{"formula": "(100)-oriented tetragonal GaGe2Bi surface", "sg": "I-42d, tetragonal", "xc": "r2SCAN+rVV10", "γ_surf [J m⁻²]": 0.73}
{"formula": "Ti2FeCo3GaGe", "sg": "Cmme", "case": "(100) surface", "xc": "r2SCAN", "γ_surf [J m⁻²]": 2.14}